| Compound | Symmetry | System | Theory | Remark | Result | experiment |
|---|---|---|---|---|---|---|
| cubic Laves phase Al₂Ce | - | - | PBEsol | - | density of states within about 0.4 eV of the Fermi level 1.901 states/eV per atom; spin polarisation near the Fermi level 41.04 %; largest spin moment on one atom 0.533 μB | ordered moment 0.53 μB (for Ce) |
| Al₃Mg | Cmmm, no. 65 | zinc atom occupying a magnesium lattice site, 1-in-8 replacement | PBEsol | doubtful | density of states within about 0.4 eV of the Fermi level 0.348 states/eV per atom | - |
| Hf2Ta3C5 | R-3m | - | BLYP | - | density of states within about 0.4 eV of the Fermi level 0.273 states/eV per atom | - |
| L10 PtPd | - | - | PBE | - | density of states within about 0.4 eV of the Fermi level 1.582 states/eV per atom; energy of mixing from Pd and Pt in the Fm-3m structure -24.91 meV/atom; Drude plasma energy (mean over directions) 7.392 eV; Drude plasma energy (in the basal plane) 7.533 eV; Drude plasma energy (along c) 7.102 eV; resistivity times mean free path, ρλ (mean over directions) 4.288 10⁻¹⁶ Ω m² | - |
| MoW₂Ge₂Si₄ | Cm, no. 8 | - | PBE | - | density of states within about 0.4 eV of the Fermi level 0.166 states/eV per atom | - |
| A15 GaV₃ | - | - | PBE | doubtful | density of states within about 0.4 eV of the Fermi level 1.464 states/eV per atom; spin polarisation near the Fermi level -6.75 % | - |
| delta-WN | P6̄m2, no. 187 | oxygen atom occupying a nitrogen lattice site, biaxial ε∥ = +0.8% on (0001), 25% O | PBEsol | - | density of states within about 0.4 eV of the Fermi level 0.472 states/eV per atom | - |
| alpha-Nb₂C | Pnma, no. 62 | - | PBEsol | - | density of states within about 0.4 eV of the Fermi level 0.448 states/eV per atom | - |
| Sn₃TiS₄Se₄ | C2/m, no. 12 | - | r²SCAN | doubtful: the average over energy may be far from the value at the Fermi level itself, and can even change the other way | density of states within about 0.4 eV of the Fermi level 0.157 states/eV per atom | - |
| Ag₄SrPSb | R3m, no. 160 | neutral vacant antimony site, supercell of 28 atoms | PBEsol | - | density of states within about 0.4 eV of the Fermi level 0.206 states/eV per atom | - |
| CuCa₂O₂Br₂ | - | tellurium atom occupying a bromine lattice site in a sheet, 1-in-8 replacement | optB88-vdW | doubtful | density of states within about 0.4 eV of the Fermi level 0.234 states/eV per atom | - |
| Al4PAs2Sb | Cmmm | - | PBEsol | - | density of states within about 0.4 eV of the Fermi level 0.355 states/eV per atom | - |
| PbSi₂Ge₃ | P3m1, no. 156 | - | PBE | - | density of states within about 0.4 eV of the Fermi level 0.159 states/eV per atom | - |
| distorted 1T-NbTe₂ | - | (010) facet, slab thickness = 7.3 Å | PBEsol | - | density of states within about 0.4 eV of the Fermi level 0.542 states/eV per atom | - |
| TiSiGe | F222, no. 22 | niobium atom occupying a titanium lattice site (next to 4 Ge and 6 Si), dopant: Nb, 25% | PBE | - | density of states within about 0.4 eV of the Fermi level 0.313 states/eV per atom | - |
| Pt₂SnSe₆ | P3̄m1, no. 164 | antimony atom occupying a selenium lattice site (site 2 of 3), dopant: Sb, 16.7% | LDA | doubtful: it relaxed to a cell whose proportions differ from the given one's by over 8% | density of states within about 0.4 eV of the Fermi level 0.389 states/eV per atom | - |
| SnSiTe | P4/nmm, no. 129 | phosphorus atom occupying a tellurium lattice site, 1-in-8 replacement | optB86b-vdW | - | density of states within about 0.4 eV of the Fermi level 0.413 states/eV per atom | - |
| LiSb | P4/mmm, no. 123 | gold atom occupying a lithium lattice site, 1-in-16 replacement | LDA | doubtful | density of states within about 0.4 eV of the Fermi level 0.358 states/eV per atom | - |
| ordered NbMo₀.₅W₀.₅S₂Se₂ | Pm, no. 6 | - | GFN1-xTB (tight binding) | - | density of states within about 0.4 eV of the Fermi level 0.619 states/eV per atom; energy of mixing from NbWS2Se2 and NbMoS2Se2 in the Pm structure 10.15 meV/atom | - |
| HfZr4 | P-6m2 | neutral Zr-on-Hf antisite, 40-atom cell | WC | - | density of states within about 0.4 eV of the Fermi level 1.171 states/eV per atom | - |
| ordered Sn₀.₈₇₅Si₀.₁₂₅ | I4̄2m, no. 121 | - | PBEsol | - | density of states within about 0.4 eV of the Fermi level 0.460 states/eV per atom | - |
| Janus PtSSe | P3m1 | Cl substituting for S, 11.1% Cl | LDA | - | density of states within about 0.4 eV of the Fermi level 0.267 states/eV per atom | - |
| TiTa2Ge2Si4 | C2 | neutral Ti-on-Si antisite (next to 5 Si, 2 Ta and 3 Ti), 27-atom cell | PBE | - | density of states within about 0.4 eV of the Fermi level 0.364 states/eV per atom | - |
| Sn₂CuAg₅ | Pm, no. 6 | gold atom occupying a silver lattice site (site 3 of 5), dopant: Au, 20% | r²SCAN | - | density of states within about 0.4 eV of the Fermi level 0.248 states/eV per atom | - |
| Si7C | P-43m | - | SCAN | - | density of states within about 0.4 eV of the Fermi level 0.051 states/eV per atom | - |
| ordered InP₀.₅Sb₀.₅ | R3m, no. 160 | sulfur atom occupying a phosphorus lattice site, 1-in-7 replacement | PBEsol | - | density of states within about 0.4 eV of the Fermi level 0.127 states/eV per atom | - |
| Mo₂Ta₃Zr₃Si₄ | Amm2, no. 38 | tungsten atom occupying a molybdenum lattice site (next to 1 Mo, 4 Si, 6 Ta and 4 Zr), 1-in-4 replacement | SCAN | - | density of states within about 0.4 eV of the Fermi level 0.596 states/eV per atom | - |
| B2 RuAl | Pm-3m | - | PW91 | - | density of states within about 0.4 eV of the Fermi level 0.732 states/eV per atom | - |
| HfZrTiN3 | P3m1 | V substituting for Hf, 1 in 4 | LDA | - | density of states within about 0.4 eV of the Fermi level 0.381 states/eV per atom | - |
| C16 NiZr₂ | - | - | r²SCAN | - | density of states within about 0.4 eV of the Fermi level 1.054 states/eV per atom | - |
| PtPd₃GeSi₃ | Pm, no. 6 | - | PBE | doubtful: the average over energy may be far from the value at the Fermi level itself, and can even change the other way | density of states within about 0.4 eV of the Fermi level 0.280 states/eV per atom | - |
| WTaN₂ | Pmm2, no. 25 | antimony atom occupying a tungsten lattice site, dopant: Sb, 12.5% | r²SCAN | - | density of states within about 0.4 eV of the Fermi level 0.324 states/eV per atom | - |